{"formula": "diamond-cubic germanium", "sg": "Fd3̄m, #227", "case": "substitutional Cu dopant, at the measured lattice, charge -2, spin 1/2, about Cs symmetry, nucleus: Ge with 4 Ge at 2.45 to 2.47 Å, 5.95 Å from the atom with the most spin, mean of 2 alike", "xc": "HSE06", "remark": "probably depends on the cell's size; sensitive to the k-mesh; the isotropic part lacks core polarization", "isotropic ⁷³Ge hyperfine constant [MHz]": -12.4, "⁷³Ge anisotropic hf coupling A_aniso (A∥ = A_iso + 2A_aniso) [MHz]": -2.28}
{"formula": "bare GaN(101̄0) surface with no adsorbates", "case": "band of the antisymmetric Si-C stretch of CH3 bonded to Si (mixed with the rock of CH3 bonded to Si; the higher in wavenumber of 2 such; 2 modes per cell) at the reacting site after the step SiMe3(NMe2) → SiMe3* + NMe2*, 1.0 nm² surface cell", "xc": "r2SCAN+rVV10", "remark": "not checked against measurements; the product may have lower forms", "absolute IR intensity A per cell (E-field perpendicular to the surface) [km/mol]": 0.5}
{"formula": "hydroxylated α-Al2O3(1-102), with 4.1 terminal OH and 4.1 bridging OH per nm²", "case": "surface Al atom (bonded to 6 O; 1.7 Å below the adsorbate-free surface's top heavy atom) beside reacted HCl (split into Cl (on Al) and H (on O)), coverage 0.82 per nm²", "xc": "HSE06 ΔSCF on r2SCAN+rVV10 geometries", "remark": "its lab check passed, but had no case like this; other products may be lower", "ΔEB(Al 2p3/2) relative to the substrate line [eV]": 0.27}
{"formula": "dissociation of TiBr₄* into TiBr₃* and Br* on the Si-terminated C54 TiSi₂(111) surface precovered with 5.9 I atoms/nm²", "case": "supercell area of 1.36 nm²", "xc": "r2SCAN+rVV10//rev-vdW-DF2", "remark": "the same calculation in rev-vdW-DF2 missed its lab check on clean surfaces' barriers; the layer has a lower arrangement that the search missed; the layer rearranges into a higher form than its reference, and a lower one may exist; only an estimate, as no saddle converged; it binds differently on the clean surface", "transition-state energy relative to that on the clean surface, both referenced to the gas phase [eV]": 0.51}
{"formula": "Mo₃Si (trimolybdenum silicide)", "sg": "Pm3̄n, #223", "case": "Cu diffusing by the vacancy mechanism, on the Mo sublattice, in a pair with one Mo vacancy", "xc": "r2SCAN", "remark": "this method missed its lab check; an upper bound", "diffusion activation energy at constant vacancy concentration [eV]": 1.74}
{"formula": "As dangling bond (backed by one Al, one Ga and one In) with added SH near the interface of Al2O3 on As-terminated In0.5Ga0.5As(001)", "case": "site in In₀.₅Ga₀.₅As, distance to interface 2 = 0.8 Å, lower (001) face with As termination, next to Al₂O₃", "xc": "HISS", "remark": "one site in one model; the defect moves or rebonds away from this site; the site was built around H, so may be tight; a lower structure may be missing; the passivant also bonds to other atoms; includes a wider rearrangement of the stack; a nearby site is lower; a lower state of another sort isn't counted; not checked against measurements", "passivation reaction energy (negative if exothermic) exchanging atoms with orthorhombic S8 and H2 molecules (Fermi level at mid-gap of In0.5Ga0.5As) [eV]": -0.55, "H₂S-based passivation reaction energy with 1/2 H₂ by-product (negative if exothermic), Fermi energy at mid-gap of In₀.₅Ga₀.₅As [eV]": -0.05}
{"formula": "amorphous indium-gallium oxide (3:1 In:Ga)", "case": "In atom (with a share of the trapped electrons; neighbours O at 2.12, 2.18, 2.19, 2.22 and 2.29 Å; nearest metal In at 3.07 Å; 2.4 Å from the defect) at an O vacancy (charge 0; the missing O was bonded to 4 In; nearest metals In at 1.7 Å, In at 2.2 Å, In at 2.4 Å, In at 2.8 Å and In at 3.3 Å)", "xc": "LAK on r2SCAN geometries", "remark": "such values missed their lab check, which had only other elements; a learned potential made the glass; it may ionize in a larger cell", "quadrupole coupling constant C_Q of ¹¹⁵In [MHz]": 97, "EFG tensor asymmetry": 0.40}
{"formula": "anatase (titanium dioxide)", "case": "Fe on the Ti site, total magnetic moment 3 μB for q = +1 and 4 μB for q = 0", "xc": "r2SCAN", "remark": "the same atoms are lower as another defect; the host also self-traps holes; such barriers missed their lab check, and real ones can be far lower", "Marcus barrier for hole capture in charge state 0 [eV]": 0.00}
{"formula": "TiB2", "sg": "P6/mmm", "case": "Ge migration by the vacancy mechanism, on Ti's site, paired with a vacancy of Ti", "xc": "PBEsol on r2SCAN geometries", "remark": "the same calculation in r2SCAN missed its lab check; may not be converged with the cell's size", "diffusion activation energy at constant vacancy concentration [eV]": 4.30}
{"formula": "reaction CoCp2* + H* → Co(Cp)* + CpH* on Co(0001)", "xc": "harmonic transition-state theory on optB88-vdW//rev-vdW-DF2", "remark": "the same calculation in rev-vdW-DF2 missed its lab check on barriers; the path may rise further; a lower path, on which other bonds change too, may exist; an H atom lies under the surface at this top, so a lower path may exist; only an estimate, as no saddle converged", "log10 k_fwd (s⁻¹ per site, unit coverages) at 200 °C": -3.3, "log10 k_fwd (s⁻¹ per site, unit coverages) at 300 °C": -0.6, "log10 k_fwd (s⁻¹ per site, unit coverages) at 400 °C": 1.3, "log10 of the site-normalized backward rate constant in s⁻¹ at unit coverages, 300 °C": -8.0}
{"formula": "bilayer of GaSe-type GaInS2 (S-In-Ga-S from the bottom) on HfSe2 with its upper layer shifted 5/12 of the cell's long diagonal from AbC CbbC stacking", "case": "labels start at the bottom plane, anions in upper case, common lattice imposed by strain, AbC AccA falls at 1/3", "xc": "r2SCAN+rVV10", "remark": "not checked against measurements", "energy relative to AbC AccA stacking [meV per unit cell]": 9.62, "interlayer distance between facing atomic planes [Å]": 3.169, "electrostatic potential jump from the vacuum below to the vacuum above [mV]": 373.8}
{"formula": "Si–O bond scission in Si(OSiH₃)₂F-OSiH₃, a molecular model of SiO₂, via acidic hydrolysis with H₃O⁺ in water", "case": "3 additional explicit H₂O, etchant at 1 mol L⁻¹, associative reaction path", "xc": "ωB97M-V/C-PCM//B3LYP-D4", "remark": "this method missed its lab check; in ωB97M-V/SMD it lies below a neighboring minimum, so is no barrier from that side; probably too high, as the hydronium must stay beside the bond", "Gibbs free energy of TS3 (Si-O bond cleavage) relative to the separated reactants at 25 °C [kJ mol⁻¹]": 88.1}